Calculated properties

Task: estimate the r²SCAN with HSE06 band edges result for Y vacancy in Y2ScN3 (space group Immm) (in the growth that favours it most) (remark: By its imaginary polar vibration the perfect crystal would distort at 0 K, and these numbers are for the undistorted form).
Answer: energy of formation for net charge +3 with the electron chemical potential at the VBM 4.52 eV, energy of formation for net charge -2 with the electron chemical potential at the VBM 7.51 eV and energy of formation for net charge -3 with the electron chemical potential at the VBM 7.64 eV

Q: What does r²SCAN with HSE06 band edges give for an antimony atom occupying a germanium lattice site in monoclinic CaGeSiO5 (space group C2/c) (in the growth that favours it most)?
A: The energy of formation for net charge +1 with the electron chemical potential at the VBM is -2.75 eV, the energy of formation for net charge 0 with the electron chemical potential at the VBM is 2.02 eV and the energy of formation for net charge -1 with the electron chemical potential at the VBM is 6.28 eV.